{"compound": "monoclinic In2Na2SiS6", "space_group": "Cc", "system": "selenium replacing sulfur (site 1 of 6), on 1 of 24 sublattice sites", "method": "PET-OMat-S+D3(BJ) (machine-learned potential)", "ΔE_sub [eV]": 0.36}
{"compound": "MoTi2Mg", "system": "(110) slab, ≈9-Å-thick layer with the outermost Mg substituted by Ag, indices in the ordered crystal's lattice basis", "method": "DFT-r2SCAN", "density of states within about 0.2 eV of the Fermi energy [states/eV per atom]": 1.045}
{"compound": "tetragonal Pt2Ta5Ti", "space_group": "P-4m2", "method": "DFT-HSE06", "formation energy per atom [eV per atom]": -0.58}
{"compound": "monoclinic Mn3Cd2O8(110) surface", "space_group": "C2/m", "system": "d_slab = 15.1 Å", "method": "DFT-HSE06", "remark": "not the ground state", "computed band-gap energy [eV]": 2.65}